First-principles data

DFT-r2SCAN run on Ti2NbNi2Al5 [P4/mbm] finished: enthalpy of formation = -0.5 eV/atom
DFT-r2SCAN run on LaRh2Sn [R-3m] finished: enthalpy of formation = -0.7 eV/atom
DFT-r2SCAN run on Y3Co2Si7 [Amm2] finished: enthalpy of formation = -0.6 eV/atom
r²SCAN+rVV10 run on C14H18N4O3 [P-1] finished: enthalpy of formation = -0.2 eV/atom
DFT-r2SCAN run on UReB4 [Pbam] finished: enthalpy of formation = -0.6 eV/atom
DFT-r2SCAN run on BaSrMgAg [F-43m] finished: enthalpy of formation = -0.1 eV/atom
r²SCAN+rVV10 run on C12H36I4O6S6Zn [R-3] finished: enthalpy of formation = -0.3 eV/atom
DFT-r2SCAN run on Mn2FeSi [I4/mmm] finished: enthalpy of formation = -0.2 eV/atom
DFT-r2SCAN run on Sc4Co [I4_1/amd] finished: enthalpy of formation = -0.1 eV/atom
r²SCAN+rVV10 run on RbKBeI4 [P21/m] finished: enthalpy of formation = -1.3 eV/atom
r²SCAN+rVV10 run on Ac2MgN2Br2 [I4/mmm] finished: enthalpy of formation = -1.8 eV/atom
DFT-r2SCAN run on Hf2Zn3Ga [Pmm2] finished: enthalpy of formation = -0.4 eV/atom
DFT-r2SCAN run on FeNi3Al [C2/m] finished: enthalpy of formation = -0.2 eV/atom
DFT-r2SCAN run on Zr6IrSn2 [P-62m] finished: enthalpy of formation = -0.6 eV/atom
DFT-r2SCAN run on CuInZrSe3 [P2_1/m] finished: enthalpy of formation = -1.0 eV/atom
DFT-r2SCAN run on Rb3TaF8 [P6_3mc] finished: enthalpy of formation = -3.4 eV/atom
DFT-r2SCAN run on beta-LiSn finished: enthalpy of formation = -0.3 eV/atom; vs experiment: LiSn (ζ): formation enthalpy -70.2 kJ/mol
r²SCAN+rVV10 run on C26H22Bi2Br6S4 [P-1] finished: enthalpy of formation = -0.1 eV/atom
DFT-r2SCAN run on Na2Np2VS6 [C2/m] finished: enthalpy of formation = -1.7 eV/atom
DFT-r2SCAN run on Y5Cu2Au [I4/mcm] finished: enthalpy of formation = -0.3 eV/atom
r²SCAN+rVV10 run on Tl3MgIn3Br8 [R-3m] finished: enthalpy of formation = -1.0 eV/atom
DFT-r2SCAN run on Tl2AgScF6 [I4/m] finished: enthalpy of formation = -2.7 eV/atom
DFT-r2SCAN run on Mo3C2 [R-3c] finished: enthalpy of formation = -0.1 eV/atom; vs experiment: Mo3C2 (phase not stated): formation enthalpy -64 kJ/mol
DFT-r2SCAN run on CuAgAuAl [F-43m] finished: enthalpy of formation = -0.2 eV/atom